Simulation summary

Compound  Symmetry  Method  Remark  Calculated absorption onset relative to the band gap [eV]  Photon energy hν at the 10 per micron onset of direct absorption [eV]  Absorption coefficient at 589 nm from direct transitions [per μm]  Limiting efficiency of a 0.5-micrometre-thick solar cell based on the direct absorption spectrum [%]
rhombohedral CrGeS$_3$  No. 148  r2SCAN+rVV10 shifted to the HSE06 gap  -  0.02  2.71  0.00  12.1
orthorhombic DyMoB$_4$  No. 55  r2SCAN shifted to the HSE06 gap  4f levels left out  0.14  0.97  53  12.8
monoclinic Ba$_2$CaSnSe$_4$  No. 10  r2SCAN+rVV10 shifted to the HSE06 gap  -  0.39  2.97  0.00  10.3
hexagonal In$_2$O$_3$  No. 194  r2SCAN shifted to the HSE06 gap  -  0.50  3.48  0.00  7.0